Ru2Zn2B in Cmcm / r²SCAN (remark: the magnetic order is undecided) / site magnetic moment (max.) 0.24 μB / spontaneous magnetization 0.00 T / absolute spin polarisation at the Fermi level 0.00 % / energy advantage of parallel spin alignment over the best alternative arrangement -1 meV per magnetic atom